Computed values

- diamond cubic Si (Fd-3m, cubic), Te$_{Si}$-v$_{Si}$ pair, charge -1, spin 1/2, about Cs symmetry, nucleus: Si with 4 Si at 2.36 to 2.39 Å, 4.05 Å from the atom with the most spin, mean of 2 alike: DD-PBE0 on HSE06 geometries net spin on the atom (in its Voronoi cell) 0.031 electrons